First-principles data

Formula  System  Functional  Remark  Shortest nonbonded distance from Si of the adsorbed species to O of the substrate surface [Å]  Largest Si-H bond length change upon adsorption [Å]  Largest change in d(Si–Si) from the free to the adsorbed molecule [Å]
Si2H6 adsorbed on dried amorphous SiO2, with strained, exposed Si and 1.4 free OH per nm²  coverage 0.69 per nm², intact  r2SCAN+rVV10  one small patch, and a learned potential made the glass; the surface is metastable, as it has a lower form; at best metastable, as a reacted form is lower in r2SCAN+rVV10  3.24  0.007  0.003